First-principles data

When the Si-Mg pair (Si_Hf–Mg_Hf) in HfO₂ in Pca2₁ (charge -3, spin 1/2, about C1 symmetry, nucleus: O with 3 Hf at 2.04 to 2.14 Å, 2.82 Å from the atom with the most spin) is calculated with hybrid DFT (HSE06) (remark: the electron may be partly the host's own), the principal ¹⁷O hyperfine value (smallest in size) is -19.7 MHz, the principal ¹⁷O hyperfine value (middle in size) is -19.8 MHz, the principal ¹⁷O hyperfine value (largest in size) is -29.5 MHz and the core-polarization part of the isotropic ¹⁷O hyperfine coupling is 2.03 MHz.
We ran hybrid DFT (HSE06) on F on O's site next to interstitial H in θ-Al2O3 in C2/m (charge +1, spin 1/2, on the O site with 3 Al at a mean 1.83 Å, about C1 symmetry, nucleus: O with 1 H at 1.44 Å and 3 Al at 1.79 to 1.94 Å, 1.44 Å from the atom with the most spin) (remark: this charge is never the stable one) and found that its principal ¹⁷O hyperfine value (smallest in size) is -127 MHz, its principal ¹⁷O hyperfine value (middle in size) is -127 MHz, its principal ¹⁷O hyperfine value (largest in size) is -236 MHz and its core-polarization part of the isotropic ¹⁷O hyperfine coupling is 28.9 MHz.